compound; case; functional; remark; result
V_N near the interfaces of Si3N4 on polar-terminated Al0.25Ga0.75N; interface 2: N-polar Al0.25Ga0.75N(000-1) against Si3N4, site 0.8 Å into Al0.25Ga0.75N with 3 Ga and 1 Si neighbours; DFT (r2SCAN); "one site in one model; one charge is only metastable; not converged with the cell's size; the same calculation in HSE06 missed its lab check"; trap energy E_T − E_V for the -2/-3 transition, with respect to the Al0.25Ga0.75N valence band 3.83 eV
Al2O3/Al0.25Ga0.75N(0001) interface with a nearby oxygen vacancy; interface 1: amorphous Al2O3 on the (0001) Ga-terminated face of Al0.25Ga0.75N, site 1.1 Å into the Al2O3, bonded to 2 Al + 1 Ga; TASK; "one site in one model; a lower structure may be missing; the same calculation in HSE06 missed its lab check"; trap energy E_T − E_V for the +2/0 transition, with respect to the Al0.25Ga0.75N valence band 2.07 eV